Calculated properties

crystal & case & functional & remark & result \\
\hline
diamond cubic silicon & complex formed by a substitutional Au atom and O in an interstitial position, charge +1, Cs symmetry, local vibrational mode: the highest of 2, an asymmetric Si-O-Si stretch & r2SCAN meta-GGA & - & harmonic wavenumber 1073 cm-1; harmonic wavenumber (64-site cell, one k-point) 1073 cm-1; harmonic wavenumber (¹⁸O in place of ¹⁶O at the defect's O) 1024 cm-1 \\
bare α-quartz SiO2(0001), closed by siloxane bridges & gain peak (mostly the antisymmetric deformation of CH3 bonded to C) in the infrared difference spectrum (after less before, reacting groups only, field normal to the surface, 20 cm-1 line width) of the step Hf(NEtMe)4 → Hf(NEtMe)3* + NEtMe*, cell area 1.4 nm² & r2SCAN+rVV10 & such values missed their lab check in r2SCAN+rVV10; the product may have lower forms & harmonic wavenumber 1479 cm-1 \\